Formula	Symmetry	System	Functional	Remark	Result
amorphous oxide of In and Zn in the atomic ratio 5:1	-	O atom (bonded to 1 In and 2 Zn; 2.88 Å from the defect) at interstitial H (charge -1; as H on metal; nearest metals Zn at 1.7 Å, In at 2.2 Å, In at 2.4 Å, Zn at 3.1 Å and In at 3.1 Å)	HSE06 on r2SCAN geometries	such values missed their lab check; a learned potential made the glass; usually not the lowest form at this charge; includes a lasting rearrangement of the glass	¹⁷O NMR quadrupolar coupling parameter C_Q 5.24 MHz
bare tetragonal W2N(001), of the β-Mo2N type	-	ordered monolayer of the thiol C12H26S (R-SH → RS* + ½ H2, R = dodecyl), 5.46 molecules per nm², 1 per cell	r2SCAN+rVV10 on rev-vdW-DF2 geometries	not checked against measurements; the uncoated surface has a lower, rebuilt form	grafting energy per molecule from the vapour onto the ungrafted surface (favourable when negative) -3.35 eV
h-BN	P63/mmc	C on B's site next to C on B's site, at the measured lattice, charge +1, spin 1/2, about C2v symmetry	HSE06 hybrid DFT	-	total spin-up minus spin-down population of the B atoms 0.18 electrons; total spin-up minus spin-down population of the C atoms 0.65 electrons; total spin-up minus spin-down population of the N atoms 0.17 electrons
MgF₂ surface with (110) orientation	-	ligand transfer F* + SOCl2 → Cl* + SOFCl, which hands Cl to a top Mg atom (originally bonded to 5 F), 1.58 nm² cell	ωB97M-V//r2SCAN+rVV10	not checked against measurements; the product has a lower form	ΔE_rxn (separated reactants → separated products) 0.96 eV; ΔE_des of the gaseous product 1.10 eV
Si vacancy with added H near the interface of SiO2 on Si0.75Ge0.25(001) strained to Si	-	3.5 Å into the Si0.75Ge0.25 from interface 1	HSE06 hybrid DFT	one site in one model; a nearby site is lower; the defect moves or rebonds away from this site; this method missed its lab check	ε(0/-1) − E_VBM, Si₀.₇₅Ge₀.₂₅ 0.34 eV
added Y atom in a-Si:H (H content 10 at.%)	-	Fermi level at mid-gap	PBEsol on r2SCAN geometries	not checked against measurements; a learned potential made the glass	stable charge state q 1 e
hexagonal La₂O₃	-	Fe_La center, net spin 4 μB at charge -1 and 3 μB at charge -2	HSE06 hybrid DFT	it has rearranged away from the named sites; such values missed their lab check	E_rel (q = -1, from the q = -2 geometry) 1.69 eV
tetragonal Hf₀.₅Zr₀.₅O₂ (P42/nmc) doped with nitrogen on 3.12% of the anion sites, charge-balanced by oxygen vacancies on 1.56% of the O sites	-	clamped to the polar phase's (111) plane at -2% biaxial strain, in its own lowest orientation, one quasi-random Hf16Zr16O61N2 cell	DFT (PBEsol)	not checked against measurements; the tetragonal cell is distorted, and is tetragonal only on average	mean electronic dielectric constant 5.45
gaseous Mg(NH2)(OiPr)	-	name: amido(isopropoxo)magnesium	G0W0@ωB97X-D3(BJ)//ωB97X-D3(BJ)	-	binding energy of occupied level 1 counted down from the HOMO, degenerate levels counted once 9.0 eV
*MoO₂Cl₂ → *MoO₂Cl + *Cl on CO*-precovered Mo(110), 7.1 CO* nm⁻²	-	1.12 nm² cell	optB88-vdW//rev-vdW-DF2	the same calculation in rev-vdW-DF2 missed its lab check on clean surfaces' barriers; it may split as it lands	Ea from the adsorbed reactant 0.10 eV
TiN/o-Hf₀.₅Zr₀.₅O₂/TiN stack in short circuit ((001)-oriented Pca2_1 film, N-terminated (111) electrodes)	-	8 cation planes thick, ordered alloy, rock-salt TiN strained to fit the film, abrupt single-domain model, polarization counted from cubic fluorite, with 1/2 H added for each outermost cation at its top interface, polarized away from the top interface, planes counted from the interface that the polarization points away from	r2SCAN+rVV10	not checked against measurements; an electrode reconstructed	mean cation Bader charge q_Bader in cation plane 7 2.67 e; mean cation Bader charge q_Bader in cation plane 8 2.59 e
W	Pm-3n, no. 223	vanadium diffusion via vacancies, on W's site, paired with a vacancy of W	r2SCAN meta-GGA	not checked against measurements	migration energy along [100] 2.86 eV; upper bound on the 3D migration barrier 3.00 eV; highest transition-state energy among the impurity hops, referenced to the ground-state impurity–vacancy complex 2.49 eV; binding energy of the solute–vacancy pair (positive values mean binding) -0.05 eV
interstitial Cl in amorphous In-Ga-Zn-O with an In:Ga:Zn atomic ratio of 4:2:3	-	mean over sites	HISS + transition-state theory with r2SCAN prefactors	a learned potential made the glass; not checked against measurements; a lower hop is often missed; one hop doesn't show how mobile it is	log₁₀ of the minimum-barrier Cl site-to-site hop rate (per s), charge -1, at 100 °C -4.0; log₁₀ of the minimum-barrier Cl site-to-site hop rate (per s), charge -1, at 250 °C 0.8; log₁₀ of the minimum-barrier Cl site-to-site hop rate (per s), charge -1, at 400 °C 3.5
hydroxylated α-cristobalite SiO₂(101) (single silanols, 4.9 OH/nm²)	-	reaction OH* + AcOH → OAc* + H2O (surface group's replacement), 1.63 nm² cell	rev-vdW-DF2//r2SCAN+rVV10	not checked against measurements	reactant Ead (negative for exothermic adsorption) -0.91 eV; ΔE_rxn (separated reactants → separated products) 0.02 eV; reaction energy ΔE from non-interacting reactants to adsorbed products, desorption not included -0.40 eV; volatile by-product desorption energy 0.42 eV
slab model of the tetragonal HfO₂ (112) surface (P42/nmc, free-standing, 8 cation layers)	-	indexed on a 3.6 × 3.6 × 5.2 Å cell, with 3 × (O replaced by 2 F) on each face per 36 Å² cell	r2SCAN+rVV10	not checked against measurements; it may have no barrier to the lower form; only metastable	ECoN in cation layer 1 (numbered from the side with the higher vacuum level) 5.9; ECoN in cation layer 2 (numbered from the side with the higher vacuum level) 6.8; ECoN in cation layer 3 (numbered from the side with the higher vacuum level) 7.2; ECoN in cation layer 4 (numbered from the side with the higher vacuum level) 6.5; ECoN in cation layer 5 (numbered from the side with the higher vacuum level) 6.8; ECoN in cation layer 6 (numbered from the side with the higher vacuum level) 7.2
single O atom inserted into amorphous Ta₃₉Al₁₄N₄₇	-	in one cell, at the highest saddle of the easiest endless path, with nearby atoms Ta 2.01, Ta 2.03, Ta 2.11, Ta 2.45 Å away, without zero-point energy	RPBE on rescaled r2SCAN geometries	not checked against measurements; a lower path may have been missed; for H in metallic glasses such barriers are mostly above the measured ones; a learned potential made the glass	permeation activation energy EP per atom relative to O₂ gas in its triplet state -1.02 eV
amorphous In-Ga-Zn oxide (In:Ga:Zn = 3:2:1)	-	O atom (bonded to 2 In and 1 Ga; 2.68 Å from the defect) at an O vacancy holding one H (charge +1; as H on metal; the missing O was bonded to 1 In and 2 Ga; nearest metals Ga at 1.7 Å, Ga at 2.1 Å, In at 2.5 Å, Ga at 3.0 Å and Zn at 3.6 Å)	LAK on r2SCAN geometries	such values missed their lab check; a learned potential made the glass	¹⁷O NMR quadrupolar coupling parameter C_Q 5.03 MHz
rutile GeO2	P42/mnm	Bi on Ge's site	r2SCAN meta-GGA	-	unpaired electron number in the q = +1 state 0.0; unpaired electron number in the q = 0 state 1; unpaired electron number in the q = -1 state 0.0; on-site magnetic moment of Bi in the 0 charge state, integrated over the PAW sphere 0.20 μB
aqueous oxidation of the Si-As bond of SiH2(OH)-AsH2 (a cluster model of arsenic-doped silicon) by H2O2 with HCl	-	3 further explicit waters, etchant at 1 mol/L, its parts already together, multistep oxidation	PBE0-D3(BJ)/SMD//B3LYP-D4	this method missed its lab check	Gibbs free energy barrier at 25 °C (largest rise from the reactants or any preceding minimum) 76.8 kJ/mol; log10 k (Eyring, per bond, k in s⁻¹, 25 °C, 1 M preassociated etchant) -0.7
GaAlSb2	P-4m2	interstitial Mg, an ordered alloy, with the pure elements as reservoirs	HSE06 hybrid DFT	a lower state may be missing; the guest may have taken a host atom's site; not checked against measurements	formation energy (EF = Eg/2) 1.06 eV; favored charge state for the Fermi level at the gap center 0.00 e; E_form at the VBM (q = 0) 1.06 eV
C(CH₂CH₃)(SiI₃)CHCHCHCH ring adsorbed on Co/Si-terminated CoSi₂(110)	-	-	rev-vdW-DF2	-	shortest I-Co distance (adsorbate I, surface Co) 2.69 Å; largest C-C bond length inside the adsorbate 1.53 Å; d_C–Si of the adsorbed species 1.94 Å; longest Si–I bond in the adsorbed species 2.54 Å
Cu	Fm-3m, no. 225	unsupported (110) film with a thickness of 1.14 nm, made, 9 atomic layers, with 5.5 O atoms/nm² adsorbed in an ordered layer on the top face, 300 K, current along [001]	RPBE on rescaled r2SCAN geometries	not checked against measurements	ballistic conductance per unit width for a Fermi level shift of -0.2 eV 8.61 G₀/nm; ballistic conductance per unit width for a Fermi level shift of -0.1 eV 9.05 G₀/nm; ballistic conductance per unit width for a Fermi level shift of +0.1 eV 10.1 G₀/nm; ballistic conductance per unit width for a Fermi level shift of +0.2 eV 10.7 G₀/nm
a regular Si atom (as a self-trapping site) near the interface of SiO2 on Si3N4	-	2.4 Å into the amorphous Si3N4 from interface 1, at a site bonded to 4 N	TASK	one site in one model; shallow levels aren't counted	equilibrium charge state for EF = E_VBM of a-Si₃N₄ 0.00 e; q(EF = E_CBM), a-Si₃N₄ -2 e
ordered Hf₀.₅Zr₀.₅O₂	Pc, no. 7	(C_O + Y_Hf) complex, an ordered alloy, in its lowest form at each charge	r2SCAN meta-GGA	not checked against measurements	relaxation volume in charge state +1 with the Fermi level at the valence band maximum 11.4 Å³; relaxation volume in charge state +1 with the Fermi level at the conduction band minimum 13.5 Å³; ∂E^f/∂ε_biax, (001) plane, tensile ε > 0, q = +1, EF = VBM -252 meV/%; dE^f/dε under [100] uniaxial tension, charge state +1, EF = EV -24 meV/%